Q: What does r2SCAN+rVV10 give for RuO4 adsorbed on a full inhibitor layer of acetic acid (bound by AcOH + NH2* → C2H3O2* + NH3; 4.3 per nm²) on amorphous Si3N4 surface with 4.3 NH2 nm⁻² and 4.3 NH nm⁻² (surface cell area 1.16 nm²) (remark: not checked against measurements; one patch of a glass that a learned potential made; the slab has a lower form)?
A: The adsorption energy for molecular (undissociated) adsorption, negative if favourable is -0.66 eV.

Task: estimate the ωB97M-V//r2SCAN+rVV10 result for (cyclopentadienyl)tris(dimethylamido)hafnium adsorbed on a full inhibitor layer of methanesulfonic acid (bound by MeSO3H + OH* → CH3SO3* + H2O; 3.4 per nm²) on amorphous SiO2 with 4.1 OH per nm² (1.45 nm² cell) (remark: not checked against measurements; one patch of a glass that a learned potential made; the slab has a lower form).
Answer: adsorption energy for molecular (undissociated) adsorption, negative if favourable -0.85 eV

Task: estimate the ωB97M-V//r2SCAN+rVV10 result for tetrakis(ethylmethylamido)hafnium adsorbed on a full inhibitor layer of butanethiol (bound by BuSH + OH* → C4H9S* + H2O; 3.3 per nm²), less one molecule per cell, on amorphous HfO2 with 6.7 OH/nm² (surface cell area 1.19 nm²) (remark: not checked against measurements; one patch of a glass that a learned potential made).
Answer: adsorption energy for molecular (undissociated) adsorption, negative if favourable -1.32 eV

Task: estimate the RPBE//r2SCAN+rVV10 result for H2O adsorbed on a full inhibitor layer of HCOOH (bound by HCOOH → CHO2* + ½ H2; 7.6 per nm²) on bare Ru(0001) surface (surface cell area 1.57 nm²) (remark: r2SCAN+rVV10 missed its lab check on layers' densities and losses).
Answer: adsorption energy for molecular (undissociated) adsorption, negative if favourable 0.13 eV

Task: estimate the rev-vdW-DF2//r2SCAN+rVV10 result for HCOOH adsorbed on clean TiN(100) (surface cell area 1.16 nm²) (remark: not checked against measurements).
Answer: adsorption energy for molecular (undissociated) adsorption, negative if favourable -1.00 eV

Q: What does rev-vdW-DF2//r2SCAN+rVV10 give for tetrakis(dimethylamido)hafnium adsorbed on a full inhibitor layer of aniline (bound by aniline → C6H6N* + ½ H2; 2.6 per nm²) on bare Mo(110) surface (surface cell area 1.54 nm²) (remark: not checked against measurements)?
A: The adsorption energy for molecular (undissociated) adsorption, negative if favourable is -0.76 eV.

Q: What does optB88-vdW//r2SCAN+rVV10 give for bis(ethylcyclopentadienyl)ruthenium adsorbed on a full inhibitor layer of 1-octanethiol (bound by OctSH → C8H17S* + ½ H2; 6.1 per nm²) on bare Cu(111) surface (surface cell area 1.48 nm²) (remark: not checked against measurements)?
A: The adsorption energy for molecular (undissociated) adsorption, negative if favourable is -0.66 eV.

Task: estimate the HSE06-D3(BJ)//r2SCAN+rVV10 result for H2 adsorbed on a full inhibitor layer of HCOOH (bound by HCOOH + OH* → CHO2* + H2O; 4.5 per nm²) on amorphous Al2O3 with 7.2 OH/nm² (surface cell area 1.11 nm²) (remark: r2SCAN+rVV10 missed its lab check on layers' densities and losses; one patch of a glass that a learned potential made; the slab has a lower form).
Answer: adsorption energy for molecular (undissociated) adsorption, negative if favourable -0.09 eV

Task: estimate the optB88-vdW//r2SCAN+rVV10 result for HfCl4 adsorbed on a full inhibitor layer of diethyl sulfide (bound by Et2S → C2H5S* + C2H5*; 2.7 per nm²), less one molecule per cell, on bare W(110) surface (surface cell area 1.48 nm²) (remark: not checked against measurements).
Answer: adsorption energy for molecular (undissociated) adsorption, negative if favourable -2.28 eV